Calculated properties

At the HSE06 hybrid DFT level, N at the As position in gallium arsenide shows a total spin moment for q = 0 of 0 μB.
At the r²SCAN+rVV10 with HSE06 band edges level, Cs vacancy in Cs3Pr2PmS6 in C2/m (site 4g at 0 0.33 0, in the growth that favours it most) (remark: further charges may be stable) shows a defect formation enthalpy with the Fermi energy at midgap of 0.53 eV.